## La3SmN4 (Pm-3m)
DFT (PBEsol) results
remark: doubtful: the cell and its end members may not have kept one structure
enthalpy of mixing ΔH_mix from the Fm-3m end members SmN and LaN: 46.21 meV/atom